First-principles data

We ran GGA-PBEsol on Cu diffusion along the Σ11 (113)[1-10] symmetric tilt grain boundary in fcc Al (remark: the same calculation in r2SCAN missed its lab check) and found that its diffusion barrier of the Cu_AlV_Al pair along [1-10] is 0.36 eV, its diffusion barrier of the Cu_AlV_Al pair along [33-2] is 0.61 eV, its Cu interstitial/interstitialcy migration energy, [1-10] direction is 1.15 eV and its Cu interstitial/interstitialcy migration energy, [33-2] direction is 1.33 eV.